With DFT-PBEsol, we obtain for monoclinic Fe₉Ge (C2/m, #12) a formation energy of -0.1 eV atom⁻¹.

Calculations on CsLi2SbBr6 (R-3) with PET-MAD-S 1.6 (machine-learned potential) yield an elastic stiffness coefficient c44 of 4.38 GPa, a polycrystalline Poisson's ratio ν (Hill average) of 0.294, an isotropic aggregate V_P of 2.532 km s⁻¹, an isotropic aggregate V_S of 1.368 km s⁻¹ and a θ_D from the mean sound velocity of 137.3 K.

With DFT-PBEsol, we obtain for trigonal B₃PAsSb (P3m1, #156) a frequency of the lowest Γ-point optical mode (negative values denote imaginary frequencies) of 104.1 cm⁻¹, a lattice thermal conductivity (κ_xx + κ_yy + κ_zz)/3 at 300 K of 161.8 W m⁻¹ K⁻¹, a lattice thermal conductivity perpendicular to the c axis at 300 K of 199.5 W m⁻¹ K⁻¹, a κ_L along the c axis at 300 K of 86.38 W m⁻¹ K⁻¹ and an average κ_L at 300 K (isotopically pure) of 183.1 W m⁻¹ K⁻¹.

With HSE06+D3(BJ), we obtain for triclinic YAsSe₄ (P-1, #2) (external pressure of 0.5 GPa) a theoretical band gap of 1.2 eV.

With BEEF-vdW, we obtain for monoclinic GaBiS₂ (P2/c, #13) a formation energy of -0.5 eV atom⁻¹.

Calculations on tetragonal Cd₃ZnTe₄ (P-4m2, #115) with GW (G₀W₀@PBEsol) yield a theoretical band gap of 1.4 eV.

With GW (G₀W₀@HSE06), we obtain for tetragonal KRbS (P4₂/mmc, #131) a theoretical lowest direct bandgap of 4.090 eV.

Calculations on monoclinic RbKLiAs (P2₁/m, #11) with MACE-MPA-0 (machine-learned potential) yield a volume per atom of 33 Å³/atom.

Calculations on FeMn4 (I4/m) with MEAM (force field) yield a volume per atom of 12 Å³/atom.

With DFT-PBEsol, we obtain for zinc-blende GaN (F-43m) (+2.25% uniaxial strain along [111]) an energy difference ΔE with respect to the unstrained lattice of 6.237 meV atom⁻¹ and a longitudinal stress in uniaxial tension (+) or compression (−) of 7.892 GPa.

With WC, we obtain for zinc-blende CdSe (F-43m, #216) ((111) biaxial strain, ε_∥ = +3%, ε_⊥ = 0) an energy difference ΔE with respect to the unstrained lattice of 18.41 meV atom⁻¹ and an average in-plane stress (tensile positive) of 3.231 GPa.

With MACE-MPA-0 (machine-learned potential), we obtain for trigonal Ga₆N₂PAs₃ (P3m1, #156) a compression modulus of 79 GPa.

With TASK, we obtain for Pb2CdS3 (P-3m1) an electron effective mass of 0.28 m0.

Calculations on tetragonal Sr₂ScTaO₆ (I4/m, #87) with DFT-HSE06 yield a theoretical lowest direct bandgap of 5.125 eV.

Calculations on KB2AsO6 (R-3) with SevenNet-l3i5 (machine-learned potential) yield a compression modulus of 66 GPa.

Calculations on trigonal ZrSn₃S₃Se₅ (P3m1, #156) with DFT (LDA) yield a hole effective mass (harmonic mean over directions) of 0.611 m0.